Calculated properties

When the Ba2Yb(BO3)2Cl(101) surface (space group P2_1/m, no. 11) (terminated by Cl over 2 O, from the bulk band edges) is calculated with r²SCAN, the IP is 6.1 eV. When Be on B's site in Pr2MoB2O9 (space group P-1) (site 2i at 0.24 0.75 0.84) is calculated with r2SCAN with HSE06 band edges (remark: 4f levels left out), the (0/+1) thermodynamic transition level above the valence band edge is 1.26 eV, the (0/+1) thermodynamic transition level below the conduction band edge is 3.48 eV, the (−1/0) thermodynamic transition level above the valence band edge is 1.26 eV and the (−1/0) thermodynamic transition level below the conduction band edge is 3.48 eV. We ran r²SCAN on the ThCoGa(10-10) surface (space group P-62m, no. 189) (terminated by Th over Co) and found that its surface energy per unit area is 1.6 J/m2. We ran HSE on the Sr_Ag defect in Ag2GaAlS4 (space group I-4, no. 82) (2c (0, 0.5, 0.25)) and found that its (0/+1) thermodynamic transition level above the valence band edge is 2.66 eV and its (0/+1) thermodynamic transition level below the conduction band edge is 0.04 eV. We ran r²SCAN on the (100) surface of TiGe (space group Pnma) (ending in Ge over Ti) and found that its scalar surface stress ½ Tr f (positive if tensile) is 2.4 N/m. We ran HSE on the Al_i defect in GaAl3O6 (space group P-1, no. 2) and found that its (+1/+3) thermodynamic transition level above the valence band edge is 3.97 eV and its (+1/+3) thermodynamic transition level below the conduction band edge is 1.83 eV. We ran r²SCAN on a single titanium impurity atom in L10 NiPt (space group P4/mmm, no. 123) (remark: it replaces Ni) and found that its E_sol at the solubility limit is 0.16 eV, its solute misfit volume is 4.4 Å³ per solute atom and its impurity moment μ_imp is -0.2 μ_B. We ran r2SCAN with HSE06 band edges on Ga on Zn's site in Zn3GaAlSe6 (space group R3) (in the growth that favours it most) and found that its defect formation energy at the valence band maximum (q = +1) is -1.16 eV and its defect formation energy at the valence band maximum (q = -1) is 3.60 eV. When the Va_Ru defect in RuGa3 (space group P4_2/mnm, no. 136) is calculated with r2SCAN with HSE06 band edges (remark: further charges may be stable), the (−2/0) thermodynamic transition level above the valence band edge is 0.42 eV and the (−2/0) thermodynamic transition level below the conduction band edge is 0.38 eV. When Si on Al's site in InAlSb2 (space group I-42d) is calculated with r2SCAN+rVV10 with HSE06 band edges (remark: further charges may be stable), the (−1/+1) thermodynamic transition level above the valence band edge is 1.31 eV and the (−1/+1) thermodynamic transition level below the conduction band edge is 0.02 eV. When a single tantalum impurity atom in Ti5MoN6 (space group C2/m, no. 12) is calculated with r²SCAN (remark: it replaces Mo), the E_sol at the solubility limit is 0.04 eV and the solute misfit volume is 1.8 Å³ per solute atom. We ran DD-RSH-CAM on the Te_N defect in Li8N2Te (space group I4_1md, no. 109) (remark: further charges may be stable) and found that its (0/+1) thermodynamic transition level above the valence band edge is 3.95 eV and its (0/+1) thermodynamic transition level below the conduction band edge is 0.03 eV. When Bi10Te3 (space group R-3m, no. 166) is calculated with r2SCAN+rVV10, the average volume per atom is 35 Å3/atom. When the N_Te defect in In2TeSe2 (space group I4_1md, no. 109) (Δμ at the growth limit of lowest defect ΔH_f) is calculated with r2SCAN+rVV10 with HSE06 band edges, the defect formation energy at the valence band maximum (q = 0) is 4.09 eV and the defect formation energy at the valence band maximum (q = -1) is 5.38 eV. When the Cr_Zr defect in orthorhombic perovskite SrZrO3 (space group Pnma, no. 62) is calculated with r2SCAN with HSE06 band edges, the no. of unpaired e⁻ (charge +2) is 0.00, the no. of unpaired e⁻ (charge +1) is 1, the no. of unpaired e⁻ (charge 0) is 2 and the no. of unpaired e⁻ (charge -1) is 3. When the C_O defect in Al2Mo3O12 (space group Pbcn, no. 60) (8d: 0.02, 0.18, 0.42) is calculated with r2SCAN with HSE06 band edges (remark: further charges may be stable), the (+2/+3) thermodynamic transition level above the valence band edge is 1.65 eV, the (+2/+3) thermodynamic transition level below the conduction band edge is 3.64 eV, the (+1/+2) thermodynamic transition level above the valence band edge is 1.97 eV, the (+1/+2) thermodynamic transition level below the conduction band edge is 3.31 eV, the (−1/+1) thermodynamic transition level above the valence band edge is 3.46 eV and the (−1/+1) thermodynamic transition level below the conduction band edge is 1.83 eV.